DFT results

DFT-r2SCAN predicts that Ga₂Al₄P₂SbAs₃ (P1) has a mean interatomic distance between antimony and its 4 nearest neighbouring atoms of 2.607 Å.

DFT-r2SCAN gives the (110) surface of L10 FeNi (P4/mmm) (5.2 Å film) (remark: doubtful: it includes the strain energy of another functional's geometry) a surface energy γ of 2.57 J/m^2.

vdW-DF-C09 predicts that Mg₃CuO₄ (Pm3̄m) has a density of electronic states g(E) within roughly 0.4 eV on either side of the Fermi level of 0.166 states/eV per atom.

DFT-PBEsol predicts that the In₂AlP₂Sb(112̄0) surface (P3̄m1) (3.8 Å thick film) has an electron affinity (EA) of 4.59 eV.

DFT-r2SCAN gives a neutral Sn vacancy in SnSiO4 (P-421m) (24-atom cell, from the pure elements) (remark: doubtful) an energy of formation of 10.60 eV.

DFT-PBEsol predicts that Ni substituting for Co (Ni_Co) in fluorite-type CoSi₂ (Fm3̄m) (1-in-8 replacement) (remark: doubtful: it includes the strain energy of another functional's geometry) has a substitutional energy of 0.05 eV.

HSE06@PBE predicts that the InAlO₃(112̄0) surface (R3m) (8.1 Å thick film) has an electron affinity (EA) of 4.62 eV.

HSE06@PBE gives MoW₂S₆ (Cm) a calculated lowest direct bandgap of 1.537 eV.

DFT-PBEsol predicts that K substituting for Ba (K_Ba) in BaTe₂O₆ (P2₁/m) (1-in-4 replacement) (remark: doubtful: it relaxed to a cell whose proportions differ from the given one's by over 8%) has a net spin magnetisation per cell of 0.951 μ_B and a maximum site-projected spin moment of 0.052 μ_B.

RPBE gives ZnHgTe2 (P-4m2) an atomic volume of 34.9 A^3/atom.

rSCAN predicts that ordered Ta₀.₅Nb₀.₅Mo₀.₅W₀.₅Se₄ (Pmm2) has a density of electronic states g(E) within roughly 0.4 eV on either side of the Fermi level of 0.356 states/eV per atom.

PBE+D3(BJ) gives CeZrO2S2 (R3m) a lowest zone-center optical phonon frequency (negative if imaginary) of 88.60 1/cm.

DFT-PBE gives the ordered InSb₀.₅As₀.₅(100) surface (P4̄m2) (11.4 Å thick film) an avg. NN distance rNN of 2.744 Å, a z_max − z_min of the slab's atomic positions of 9.870 Å and a shortest interatomic distance d_min of 2.649 Å.

PW91 predicts that the CaGa(100) surface (Cmcm) (7.9 Å thick film) (remark: doubtful: it includes the strain energy of another functional's geometry) has a surface energy γ of 0.71 J/m^2.

DFT-PBEsol predicts that the rock-salt ScS(001) surface (Fm3̄m) (12.9 Å thick film) has a surface energy γ of 0.59 J/m^2.

PW91 predicts that the rock-salt TiN(001) surface (14.9 Å thick film) (remark: doubtful: it includes the strain energy of another functional's geometry) has a surface energy γ of 1.30 J/m^2.

WC predicts that Cs2BrI (P4/mmm) (remark: doubtful) has a hole effective mass (harmonic mean over directions) of 1.207 mₑ.

DFT-r2SCAN gives a neutral Se vacancy (V_Se) (site 2 of 3) in ordered MgS₀.₅Se₀.₅ (Cm) (supercell size: 36 atoms) an average outward relaxation of the first-neighbor shell around the defect of -0.280 Å and a greatest distance moved by any host atom of 0.345 Å.

DFT (LDA) predicts that Cu substituting for Ni (Cu_Ni) in TiCoNiSi₆ (Cm) (1-in-4 replacement) has a substitutional energy of 1.55 eV.

DFT (LDA) gives Tl substituting for Pb in PbSO3 (P21/m) (1 in 6) (remark: doubtful: it includes the strain energy of another functional's geometry) a substitutional energy of 1.98 eV.

PW91 predicts that the (001) surface of B20 NiSi (P213) (6.7 Å film) has a surface energy γ of 0.99 J/m^2.

SevenNet-l3i5 (machine-learned potential) gives ordered Mg₀.₁₂₅Cd₀.₁₂₅Zn₀.₇₅O (Cm) a formation energy from the elements of -1.52 eV per atom.

revPBE predicts that Pt substituting for Cu in WMoCuAl5 (P4/mmm) (1 in 4) (remark: doubtful: it includes the strain energy of another functional's geometry) has a substitutional energy of -0.08 eV.

PET-OMat-S (machine-learned potential) predicts that a neutral Co vacancy (V_Co) in AgCoAl (I4mm) (27-atom supercell, referenced to the pure elements) has an energy of formation of 0.37 eV.